θ-alumina (C2/m), diffusion of interstitial sulfur, path: the lowest for long-range travel along one line, charge 0 by GGA-PBEsol (remark: not checked against measurements) → lowest principal value of the saddle's elastic dipole less the ground state's orientation average (positive if it expands the crystal) -1.9 eV, middle principal value of the saddle's elastic dipole less the ground state's orientation average (positive if it expands the crystal) -1.1 eV, highest principal value of the saddle's elastic dipole less the ground state's orientation average (positive if it expands the crystal) 12.1 eV
rutile SnO2 (P42/mnm), Ge migration by the vacancy mechanism, path: the lowest for long-range travel, on Sn's site, paired with a vacancy of Sn, charge -4 by GGA-PBEsol (remark: depends on the cell's size; a rival form or path lies close; not checked against measurements) → lowest principal value of the saddle's elastic dipole less the ground state's orientation average (positive if it expands the crystal) 1.9 eV, middle principal value of the saddle's elastic dipole less the ground state's orientation average (positive if it expands the crystal) 12.9 eV, highest principal value of the saddle's elastic dipole less the ground state's orientation average (positive if it expands the crystal) 18.4 eV
rutile germanium dioxide (P4_2/mnm), diffusion of interstitial argon, path: the lowest for long-range travel along one line, charge 0 by GGA-PBEsol (remark: not checked against measurements) → lowest principal value of the saddle's elastic dipole less the ground state's orientation average (positive if it expands the crystal) -4.4 eV, middle principal value of the saddle's elastic dipole less the ground state's orientation average (positive if it expands the crystal) 1.6 eV, highest principal value of the saddle's elastic dipole less the ground state's orientation average (positive if it expands the crystal) 10.7 eV
cubic scandium oxide (Ia-3), diffusion of interstitial germanium, path: the lowest for long-range travel, charge +4 by DD-r²SCAN (remark: not checked against measurements) → lowest principal value of the saddle's elastic dipole less the ground state's orientation average (positive if it expands the crystal) -8.2 eV, middle principal value of the saddle's elastic dipole less the ground state's orientation average (positive if it expands the crystal) 7.6 eV, highest principal value of the saddle's elastic dipole less the ground state's orientation average (positive if it expands the crystal) 20.8 eV
cubic boron arsenide, diffusion of interstitial ruthenium, path: the lowest for long-range travel, charge 0 by GGA-PBEsol (remark: not checked against measurements) → lowest principal value of the saddle's elastic dipole less the ground state's orientation average (positive if it expands the crystal) -2.6 eV, middle principal value of the saddle's elastic dipole less the ground state's orientation average (positive if it expands the crystal) 5.2 eV, highest principal value of the saddle's elastic dipole less the ground state's orientation average (positive if it expands the crystal) 10.8 eV
rhombohedral LaAlO3 (R-3c), Li migration by the interstitial mechanism, path: the lowest for long-range travel, charge +1 by r2SCAN meta-GGA (remark: rough, as the host's stress is far from linear; depends on the cell's size; not checked against measurements) → lowest principal value of the saddle's elastic dipole less the ground state's orientation average (positive if it expands the crystal) -7.0 eV, middle principal value of the saddle's elastic dipole less the ground state's orientation average (positive if it expands the crystal) -3.7 eV, highest principal value of the saddle's elastic dipole less the ground state's orientation average (positive if it expands the crystal) 20.8 eV
zircon (ZrSiO4), diffusion of interstitial platinum, path: the lowest for long-range travel along one line, charge 0 by HSE06 hybrid DFT (remark: a rival form or path lies close; not checked against measurements) → lowest principal value of the saddle's elastic dipole less the ground state's orientation average (positive if it expands the crystal) -0.1 eV, middle principal value of the saddle's elastic dipole less the ground state's orientation average (positive if it expands the crystal) 0.8 eV, highest principal value of the saddle's elastic dipole less the ground state's orientation average (positive if it expands the crystal) 6.1 eV
cubic yttrium oxide, diffusion of interstitial nickel, path: the lowest for long-range travel, charge 0 by GGA-PBEsol (remark: not checked against measurements) → lowest principal value of the saddle's elastic dipole less the ground state's orientation average (positive if it expands the crystal) -7.7 eV, middle principal value of the saddle's elastic dipole less the ground state's orientation average (positive if it expands the crystal) -3.0 eV, highest principal value of the saddle's elastic dipole less the ground state's orientation average (positive if it expands the crystal) 0.9 eV